GaInCu₂Se₄ (space group I4̄), lead substituting for gallium (PbGa), 1 of 4 replaced | PBEsol | lattice constant a 5.703 Å | lattice constant c 11.49 Å | mean distance from the doped site to its 4 nearest neighbours 2.777 Å
(112̄0) TiTaSi₂ surface (space group R3̄m), film thickness 5.4 Å | PBEsol | work function 4.5 eV
InGa2AlSb3As (space group Cm) | SevenNet-l3i5 (machine-learned potential) | bulk modulus 42 GPa
Hg₂Cd₅SeTe₆ (space group Imm2), neutral cadmium interstitial (Cdᵢ), 28-site supercell, all Δμ = 0 relative to the elemental phases | MACE-MPA-0 (machine-learned potential) | formation energy 1.1 eV
TiBaO₃ (space group Cmm2), chlorine substituting for oxygen (ClO) (6-fold site), +2.4% biaxial strain in the (110) plane, 1/18 doping | PBE (remark: doubtful) | net spin moment of the cell 0.184 μB | largest spin moment on one atom 0.032 μB
NiCo₂Ti₃GeSi₂ (space group Pm) | r2SCAN (remark: doubtful: it includes the strain energy of another functional's geometry) | formation energy -0.7 eV per atom
In₂Mg₃SiO₈ (space group P1), neutral vacant indium site (VIn) (site 1 of 2), 28 atoms/cell | PBEsol (remark: doubtful: it relaxed to a cell whose proportions differ from the given one's by over 8%) | net spin moment of the cell 3.001 μB | largest spin moment on one atom 0.468 μB
ordered In₀.₅Al₀.₅N (space group Cm), carbon substituting for nitrogen (CN) (site 2 of 6), 1 of 18 replaced | HSE06 (remark: doubtful) | calculated widest gap near the Fermi level 1.006 eV [lab value: In0.5Al0.5N (alloy, wurtzite, P63mc): optical gap 2.56 eV (film, sputtered on sapphire, degenerate n-type 10^20-10^21 cm-3, Burstein-Moss shifted)]
(100) Al₂BN₃ surface (space group Cmc2₁), film thickness 4.5 Å | LDA | ionization potential 4.8 eV
Al2PAs (space group R3m), (11-20) surface, 7.9 Å film | PBEsol | ionization potential 5.6 eV
4H-SiC (space group P63mc), N substituting for C (site 2 of 2), 1 in 16 | PBEsol+D3 (remark: doubtful) | net spin moment of the cell 0.182 μB | largest spin moment on one atom 0.025 μB
Rh2S3 (space group R-3c), (0001) surface, 7.9 Å film | HSEsol | ionization potential 5.7 eV
zinc-blende InP (space group F-43m), neutral In interstitial, 32-atom cell, P-rich | PBEsol | formation energy 3.9 eV
normal spinel Mg2SnO4 (space group Fd-3m) | PBEsol | density 4.861 g/cm³ | mean distance to the nearest neighbour 2.003 Å | lattice constant a 8.582 Å | mean distance from Sn to its 4 nearest neighbours 1.971 Å [lab value: density 4.864 g/cm³ (spinel, X-ray density), a = 8.58 Å (spinel)]
ordered Sn₀.₅Ge₀.₅Se₂ (space group P2/m), two-dimensional (2D) nanosheet, 1-layer slab | LDA | ionization potential 5.8 eV
PtHfSSe₃ (space group Pm) | LDA | lowest optical phonon at the zone centre (negative if imaginary) 76.16 cm⁻¹
(100) ordered W₀.₅Mo₀.₅ surface (space group Cmmm), film thickness 9.4 Å | PBE | work function 4.0 eV
InGaAlP3 (space group Cm) | WC (remark: doubtful: it includes the strain energy of another functional's geometry) | formation energy -0.4 eV per atom
(112̄0) Ga₂InAsSb₂ surface (space group P3m1), film thickness 4.3 Å | PBE+D3(BJ) | ionization potential 4.9 eV
Ba3Sr3Pb2O2 (space group P-4m2) | PBE | formation energy -1.4 eV per atom
PtTe (space group R3̄m), two-dimensional (2D) nanosheet, 1-layer slab | PBE+D3(BJ) | mean distance to the nearest neighbour 2.606 Å | height between the outermost atoms 4.065 Å | lattice constant a 3.929 Å
TiBr₂Cl₂ (space group C2) | LDA (remark: doubtful: it includes the strain energy of another functional's geometry) | formation energy -1.6 eV per atom
beta-GaSe (space group P63/mmc), sheet, 2 layers | PBE0@PBE | ionization potential 6.2 eV [lab value: GaSe (phase not stated): ionisation energy 5.4 eV]
AlGaIn₂P₄ (space group Pmm2) | GFN1-xTB (tight binding) | volume 24 Å³ per atom